DFT results

r2SCAN predicts that a neutral missing In atom in tetragonal CaIn₇Pt₂ (space group I4/mmm, tetragonal) has a change of the net moment by a vacancy of 0.00 μB.
r2SCAN+rVV10 gives a neutral missing Se atom in monoclinic AlAs₂Ca₃NaSe₂ (space group P2₁/c, monoclinic) a change of the net moment by a vacancy of 0.00 μB.
r2SCAN+U predicts that a neutral Ni vacancy in NiFeAs4O8 (space group P-4b2) has a change of the net moment by a vacancy of 0.00 μB.
r2SCAN+rVV10 gives a neutral S vacancy in RbBiS2 (space group R-3m) a change of the net moment by a vacancy of 0.00 μB.
r2SCAN predicts that a neutral missing Cd atom in orthorhombic As₂Ba₂Cd (space group Pmmn, orthorhombic) has a change of the net moment by a vacancy of 0.00 μB.
r2SCAN gives a neutral missing Cd atom in orthorhombic CdN₂Si (space group Pna2₁, orthorhombic) a change of the net moment by a vacancy of 1.94 μB.
r2SCAN+rVV10 gives a neutral missing Se atom in cubic HgRb₂Se (space group Fm3̄m, cubic) a change of the net moment by a vacancy of 0.00 μB.
r2SCAN predicts that a neutral Se vacancy in Yb4Al2Sb2Se3 (space group R-3m) has a change of the net moment by a vacancy of 0.00 μB.
r2SCAN gives a neutral missing S atom in cubic Ba₄Mo₃S₇ (space group Fm3̄m, cubic) a change of the net moment by a vacancy of 0.00 μB.
r2SCAN gives a neutral Zn vacancy in Ta4PtZn2 (space group Cmmm) a change of the net moment by a vacancy of 0.00 μB.
r2SCAN+U gives a neutral missing O atom in monoclinic La₂MgO₆Ti (space group P2₁/c, monoclinic) a change of the net moment by a vacancy of 0.00 μB.
r2SCAN predicts that a neutral missing Pt atom in hexagonal Au₄BaPt (space group P6̄m2, hexagonal) has a change of the net moment by a vacancy of 0.00 μB.
r2SCAN gives a neutral missing N atom in monoclinic N₆Si₂Sr₅ (space group C2/c, monoclinic) a change of the net moment by a vacancy of 1 μB.
r2SCAN predicts that a neutral Cd vacancy in CdAl2SnAs4 (space group I-4) has a change of the net moment by a vacancy of 0.00 μB.
r2SCAN+rVV10 gives a neutral Nb vacancy in sulvanite Cu3NbS4 (space group P-43m) a change of the net moment by a vacancy of 1 μB.
r2SCAN+U predicts that a neutral missing O atom in rhombohedral HfNiO₃ (space group R3̄, rhombohedral) has a change of the net moment by a vacancy of 0.00 μB.